Simulation summary

Crystal & Space group & Method & Result \\
\hline
WVC$_{2}$ & P$\bar{4}$m2 & PBEsol & (ρλ)_avg over directions 9.148 10⁻¹⁶ Ω m²; basal-plane resistivity scaling figure of merit (ρ$_{0λ}$) 8.996 10⁻¹⁶ Ω m²; c-axis resistivity scaling figure of merit (ρ$_{0λ}$) 9.468 10⁻¹⁶ Ω m²; Poisson's ratio (Voigt–Reuss–Hill average) 0.390; aggregate compressional wave velocity V$_{P}$ 5.955 km/s; S-wave velocity of the polycrystalline material 2.532 km/s \\
TiRhAl2 & P4/mmm & r2SCAN & (ρλ)_avg over directions 10.04 10⁻¹⁶ Ω m²; basal-plane resistivity scaling figure of merit (ρ$_{0λ}$) 8.835 10⁻¹⁶ Ω m²; c-axis resistivity scaling figure of merit (ρ$_{0λ}$) 13.80 10⁻¹⁶ Ω m²; Poisson's ratio (Voigt–Reuss–Hill average) 0.300; aggregate compressional wave velocity V$_{P}$ 6.651 km/s; S-wave velocity of the polycrystalline material 3.553 km/s \\
HfNbSi & P3m1 & PBEsol & (ρλ)_avg over directions 12.26 10⁻¹⁶ Ω m²; basal-plane resistivity scaling figure of merit (ρ$_{0λ}$) 10.47 10⁻¹⁶ Ω m²; c-axis resistivity scaling figure of merit (ρ$_{0λ}$) 18.64 10⁻¹⁶ Ω m²; Poisson's ratio (Voigt–Reuss–Hill average) 0.360; aggregate compressional wave velocity V$_{P}$ 4.614 km/s; S-wave velocity of the polycrystalline material 2.159 km/s \\
AgLa & Pm$\bar{3}$m & PBEsol & (ρλ)_avg over directions 10.07 10⁻¹⁶ Ω m² \\